Computed values

| compound | symmetry | functional | result |
|---|---|---|---|
| Sc3Cu2Ag | P4/mmm | r2SCAN meta-GGA | average Bader volume of Sc 11.8 Å³; average Bader volume of Cu 22.8 Å³; average Bader volume of Ag 26.5 Å³ |
| Cs2HgPu3O12 | P-1 | r²SCAN+U | average Bader volume of Cs 38.6 Å³; average Bader volume of Hg 20.1 Å³; average Bader volume of Pu 13.6 Å³; average Bader volume of O 15.8 Å³ |
| Hg2CdSe2S | Cmc21 | r²SCAN+rVV10 | average Bader volume of Hg 26.6 Å³; average Bader volume of Cd 21.6 Å³; average Bader volume of Se 31.4 Å³; average Bader volume of S 28.2 Å³ |
| rhombohedral barium cerium oxide | - | r2SCAN meta-GGA | average Bader volume of Ba 24.4 Å³; average Bader volume of Ce 15.4 Å³; average Bader volume of O 15.3 Å³ |
| Y4P3Se | I4/mmm | r2SCAN meta-GGA | average Bader volume of Y 15.2 Å³; average Bader volume of P 31.2 Å³; average Bader volume of Se 30.4 Å³ |
| La12Ni5Al | Immm | r2SCAN meta-GGA | average Bader volume of La 29.5 Å³; average Bader volume of Ni 23.9 Å³; average Bader volume of Al 42.1 Å³ |
| Ba4Mn3PuO12 | C2/m | r²SCAN+U | average Bader volume of Ba 22.5 Å³; average Bader volume of Mn 6.6 Å³; average Bader volume of Pu 15.1 Å³; average Bader volume of O 12.9 Å³ |
| HfNiAu | Cmcm | r2SCAN meta-GGA | average Bader volume of Hf 12.9 Å³; average Bader volume of Ni 15.2 Å³; average Bader volume of Au 20.8 Å³ |
| (NH4)2Mg3(HPO4)4·8H2O | P-1 | r²SCAN+rVV10 | average Bader volume of N 15.8 Å³; average Bader volume of H 1.8 Å³; average Bader volume of Mg 4.6 Å³; average Bader volume of P 2.9 Å³; average Bader volume of O 16.5 Å³ |
| Pb5CdTe6 | C2/m | r²SCAN+rVV10 | average Bader volume of Pb 27.5 Å³; average Bader volume of Cd 21.0 Å³; average Bader volume of Te 39.7 Å³ |
| TaNb5W2 | I4/mmm | r2SCAN meta-GGA | average Bader volume of Ta 18.9 Å³; average Bader volume of Nb 16.1 Å³; average Bader volume of W 19.9 Å³ |
| CsAu2AsSe4 | I222 | r²SCAN+rVV10 | average Bader volume of Cs 37.5 Å³; average Bader volume of Au 29.4 Å³; average Bader volume of As 17.7 Å³; average Bader volume of Se 32.3 Å³ |
| Ni2ScTe3 | P2_1/m | r²SCAN+rVV10 | average Bader volume of Ni 14.1 Å³; average Bader volume of Sc 11.3 Å³; average Bader volume of Te 34.6 Å³ |
| Ir6In5B2 | P-62m | r2SCAN meta-GGA | average Bader volume of Ir 19.7 Å³; average Bader volume of In 17.0 Å³; average Bader volume of B 6.1 Å³ |
| AgNiP4O12 | C2/c | r²SCAN+U | average Bader volume of Ag 15.3 Å³; average Bader volume of Ni 8.7 Å³; average Bader volume of P 2.9 Å³; average Bader volume of O 15.4 Å³ |
| Rh3InSnS2 | R-3m | r2SCAN meta-GGA | average Bader volume of Rh 16.8 Å³; average Bader volume of In 17.3 Å³; average Bader volume of Sn 18.9 Å³; average Bader volume of S 18.9 Å³ |
| Zr3(AsO4)4(O2)2 | P-1 | r2SCAN meta-GGA | average Bader volume of Zr 10.4 Å³; average Bader volume of As 7.7 Å³; average Bader volume of O 17.4 Å³ |
| Hf3Au2Al | Fd-3m | r2SCAN meta-GGA | average Bader volume of Hf 18.1 Å³; average Bader volume of Au 26.1 Å³; average Bader volume of Al 8.2 Å³ |
| SrFeC | P4/nmm | r²SCAN+rVV10 | average Bader volume of Sr 25.8 Å³; average Bader volume of Fe 9.9 Å³; average Bader volume of C 14.8 Å³ |
| Ru5Pt | Amm2 | r2SCAN meta-GGA | average Bader volume of Ru 13.4 Å³; average Bader volume of Pt 15.6 Å³ |
| K3Sc2InO6 | C2/m | r2SCAN meta-GGA | average Bader volume of K 16.9 Å³; average Bader volume of Sc 8.6 Å³; average Bader volume of In 12.2 Å³; average Bader volume of O 14.5 Å³ |
| Sc5PdPt2 | Pbam | r2SCAN meta-GGA | average Bader volume of Sc 11.8 Å³; average Bader volume of Pd 32.1 Å³; average Bader volume of Pt 33.1 Å³ |
| Na2TlInSe4 | I-4 | r²SCAN+rVV10 | average Bader volume of Na 10.9 Å³; average Bader volume of Tl 26.1 Å³; average Bader volume of In 21.1 Å³; average Bader volume of Se 42.9 Å³ |
| NaCaAlH6 | F-43m | r2SCAN meta-GGA | average Bader volume of Na 8.7 Å³; average Bader volume of Ca 13.5 Å³; average Bader volume of Al 4.1 Å³; average Bader volume of H 10.8 Å³ |
| CrFeB | C2/m | r2SCAN meta-GGA | average Bader volume of Cr 9.4 Å³; average Bader volume of Fe 10.4 Å³; average Bader volume of B 8.3 Å³ |
| Cs2TlNiOF5 | I4mm | r²SCAN+U | average Bader volume of Cs 30.4 Å³; average Bader volume of Tl 16.1 Å³; average Bader volume of Ni 9.8 Å³; average Bader volume of O 14.5 Å³; average Bader volume of F 14.2 Å³ |
| Ti6CrRu5 | Immm | r2SCAN meta-GGA | average Bader volume of Ti 9.4 Å³; average Bader volume of Cr 14.7 Å³; average Bader volume of Ru 20.3 Å³ |
| Sc5Si4 | Pnma | r2SCAN meta-GGA | average Bader volume of Sc 11.9 Å³; average Bader volume of Si 27.8 Å³ |
| YSc2MgGa4 | R-3m | r2SCAN meta-GGA | average Bader volume of Y 16.1 Å³; average Bader volume of Sc 12.8 Å³; average Bader volume of Mg 6.5 Å³; average Bader volume of Ga 27.5 Å³ |
| CrPO4·H2O | C2/c | r²SCAN+U | average Bader volume of Cr 7.8 Å³; average Bader volume of H 1.3 Å³; average Bader volume of P 2.7 Å³; average Bader volume of O 14.0 Å³ |
| MoCrSi4 | P4/mmm | r2SCAN meta-GGA | average Bader volume of Mo 14.0 Å³; average Bader volume of Cr 10.3 Å³; average Bader volume of Si 12.7 Å³ |
| Ca3Au2Si3 | Cmcm | r2SCAN meta-GGA | average Bader volume of Ca 14.0 Å³; average Bader volume of Au 29.4 Å³; average Bader volume of Si 25.4 Å³ |